{"formula": "β-Si₃N₄(0001) surface terminated with 6.0 NH₂ and 6.0 NH per nm²", "case": "band of the wag of NH2 bonded to Hf and Si (the 3rd highest in wavenumber of 4 such; one mode per cell) at the reacting site after the step N-H* + HfI4 → N-HfI3* + HI, in-plane cell area of 1.5 nm²", "xc": "r2SCAN+rVV10", "remark": "such values missed their lab check in r2SCAN+rVV10; the product may have lower forms", "harmonic wavenumber [1/cm]": 921}
{"formula": "clean Mo(110) surface", "case": "band of the antisymmetric deformation of CH3 bonded to C (4 modes per cell) at the reacting site after the step Ru(dmbd)(CO)3 → Ru(dmbd)(CO)2* + CO* (dmbd = 2,3-dimethylbutadiene), in-plane cell area of 1.1 nm²", "xc": "rev-vdW-DF2", "remark": "such values missed their lab check in r2SCAN+rVV10; the product may have lower forms", "intensity-weighted average harmonic wavenumber [1/cm]": 1433}